r²SCAN+rVV10 predicts that W2MoGeC4 (P3m1) has a ΔHf of 0.51 eV per atom.
GGA-PBEsol predicts that CoGeSTe (Cm, #8) (using the SnGeSTe cell parameters) has an electronic density of states near the Fermi level (within about 0.2 eV) of 0.651 states/eV per atom, a spin polarization near EF of -60.75 % and a highest spin magnetic moment among all atomic sites of 1.535 μ_B.
optPBE-vdW predicts that SrPb5Se6 (C2/m, #12) has a ΔHf of -0.86 eV per atom.
GGA-PBEsol predicts that In2Ga3N2As3 (Imm2, #44) has a frequency of the lowest Γ-point optical mode (negative values denote imaginary frequencies) of 44.51 cm^-1.